When 2H-VS<sub>2</sub> is calculated with PBE+D3(BJ), the near-Fermi-level density of states (DOS, window half-width ≈ 0.2 eV) is 0.464 states/eV per atom, the spin polarisation of the electronic states near the Fermi level is -33.79 % and the largest atomic spin magnetic moment is 0.700 μ_B.

We ran GGA-PBEsol on a bcc Ta(001) slab (6.6 Å thick film) and found that its near-Fermi-level density of states (DOS, window half-width ≈ 0.2 eV) is 1.289 states/eV per atom.

We ran WC on MnP-type NiSi (space group Pnma, No. 62) and found that its near-Fermi-level density of states (DOS, window half-width ≈ 0.2 eV) is 0.244 states/eV per atom.

When Ca<sub>2</sub>MgPtPd intermetallic (space group Imm2, No. 44) is calculated with GGA-PBE, the near-Fermi-level density of states (DOS, window half-width ≈ 0.2 eV) is 0.425 states/eV per atom.

We ran r²SCAN on the (100) surface of LuNi2B2C (space group I4/mmm) (3.4 Å film) and found that its near-Fermi-level density of states (DOS, window half-width ≈ 0.2 eV) is 0.560 states/eV per atom.

When a (11-20) slab of zirconium tungsten carbide (ZrWC<sub>2</sub>) (space group P-6m2, No. 187) (7.7 Å thick film) is calculated with r²SCAN, the near-Fermi-level density of states (DOS, window half-width ≈ 0.2 eV) is 0.529 states/eV per atom.

We ran GGA-PBE on W<sub>3</sub>Ge<sub>2</sub>Si<sub>4</sub> (space group Fmm2, No. 42) and found that its near-Fermi-level density of states (DOS, window half-width ≈ 0.2 eV) is 0.129 states/eV per atom.

We ran LDA (VWN) on a sheet of As (space group Cmce) (3 layers) and found that its near-Fermi-level density of states (DOS, window half-width ≈ 0.2 eV) is 0.080 states/eV per atom.

When a (001) slab of InBi intermetallic (space group P4/nmm, No. 129) (4.9 Å thick film) is calculated with GGA-PBEsol (remark: doubtful), the near-Fermi-level density of states (DOS, window half-width ≈ 0.2 eV) is 0.278 states/eV per atom.

When the (100) surface of TaWMoSi6 (space group Fmm2) (4.6 Å film) is calculated with r²SCAN, the near-Fermi-level density of states (DOS, window half-width ≈ 0.2 eV) is 0.548 states/eV per atom.

When a (0001) slab of niobium carbide (NbC) (space group P6<sub>3</sub>/mmc, No. 194) (6.7 Å thick film) is calculated with GGA-PBE, the near-Fermi-level density of states (DOS, window half-width ≈ 0.2 eV) is 0.325 states/eV per atom.

When a rutile RuO<sub>2</sub>(001) slab (4.6 Å thick film) is calculated with r²SCAN, the near-Fermi-level density of states (DOS, window half-width ≈ 0.2 eV) is 0.549 states/eV per atom.

We ran WC on an Ag(001) slab (space group Fm-3m, No. 225) (12.2 Å thick film) and found that its near-Fermi-level density of states (DOS, window half-width ≈ 0.2 eV) is 0.276 states/eV per atom.

We ran LDA+SOC on IrTe2 (space group P-3m1) and found that its near-Fermi-level density of states (DOS, window half-width ≈ 0.2 eV) is 0.580 states/eV per atom and its mean carrier speed at the Fermi energy is 4.920 10⁵ m/s.

When La3Sc (space group Imm2) is calculated with optB88-vdW, the near-Fermi-level density of states (DOS, window half-width ≈ 0.2 eV) is 1.569 states/eV per atom and the mean carrier speed at the Fermi energy is 2.343 10⁵ m/s.

We ran DFT-LDA on a sheet of ZrSeTe (space group P3m1, No. 156) (thickness 1 layer) and found that its near-Fermi-level density of states (DOS, window half-width ≈ 0.2 eV) is 0.247 states/eV per atom.

We ran r²SCAN on the (010) surface of rammelsbergite (NiAs2) (space group Pnnm) (11.5 Å film) and found that its near-Fermi-level density of states (DOS, window half-width ≈ 0.2 eV) is 0.452 states/eV per atom.

We ran GGA-PBE on an ordered ZrGe<sub>0.5</sub>Si<sub>1.5</sub>(001) slab (space group C2/m, No. 12) (14.9 Å thick film) and found that its near-Fermi-level density of states (DOS, window half-width ≈ 0.2 eV) is 0.242 states/eV per atom.

We ran GGA-PBE on the (100) surface of FeRh2Sb (space group I4/mmm) (8.1 Å film) and found that its near-Fermi-level density of states (DOS, window half-width ≈ 0.2 eV) is 0.828 states/eV per atom, its spin polarisation of the electronic states near the Fermi level is -38.20 % and its largest atomic spin magnetic moment is 3.083 μ_B.

We ran GGA-PBE on a Nb<sub>4</sub>CNS<sub>2</sub>(11-20) slab (space group P-3m1, No. 164) (5.0 Å thick film) and found that its near-Fermi-level density of states (DOS, window half-width ≈ 0.2 eV) is 0.543 states/eV per atom.

We ran GGA-PBEsol on a (010) slab of niobium tungsten molybdenum silicide (NbW<sub>2</sub>MoSi<sub>8</sub>) (space group Cmmm, No. 65) (7.9 Å thick film) and found that its near-Fermi-level density of states (DOS, window half-width ≈ 0.2 eV) is 0.524 states/eV per atom.

When bcc Nb is calculated with GGA-PBE, the near-Fermi-level density of states (DOS, window half-width ≈ 0.2 eV) is 1.473 states/eV per atom and the mean carrier speed at the Fermi energy is 5.753 10⁵ m/s.

When 1T-RhTe<sub>2</sub> is calculated with GGA-PBEsol, the near-Fermi-level density of states (DOS, window half-width ≈ 0.2 eV) is 0.532 states/eV per atom and the mean carrier speed at the Fermi energy is 6.480 10⁵ m/s.

When a (010) slab of titanium platinum silicide (TiPtSi<sub>2</sub>) (space group P2<sub>1</sub>/m, No. 11) (5.6 Å thick film) is calculated with WC, the near-Fermi-level density of states (DOS, window half-width ≈ 0.2 eV) is 0.714 states/eV per atom.